Computed values

Q: What does vdW-DF3-opt1 give for Al4Te4BrClI2 in P1?
A: The effective mass of electrons is 0.35 m_e.

Q: What does DFT-r2SCAN give for CrFeF6 in R-3 (remark: not the ground state; doubtful)?
A: The effective mass of electrons is 4.33 m_e.